According to r2SCAN+rVV10, a freestanding (111)-oriented ZrO$_2$ thin film 5 cation layers thick, cut from the ferroelectric orthorhombic Pca2_1 phase (polar axis c, with 4 HF taken up on each face per 46 Å² cell) (remark: not checked against measurements; some molecules are loosely bound and turn easily; sensitive to the arrangement of H; the k-mesh can miss a band edge) has an ionisation energy (polarization's positive face) of 6.09 eV, an ionisation energy (polarization's negative face) of 8.36 eV, an electron affinity (polarization's positive face) of 2.53 eV, an electron affinity (polarization's negative face) of 4.80 eV and a calculated band gap (counting any surface states) of 3.56 eV.
At the HSE06 on r2SCAN+rVV10 geometries level, a freestanding (101)-oriented HfO$_2$ thin film 6 cation layers thick, cut from the ferroelectric orthorhombic Pca2_1 phase (polar axis c, bare) (remark: this method missed its lab check; it may have no barrier to the lower form; only metastable; the k-mesh can miss a band edge) shows an ionisation energy (from the bulk band edge, polarization's positive face) of 6.34 eV and an ionisation energy (from the bulk band edge, polarization's negative face) of 8.54 eV.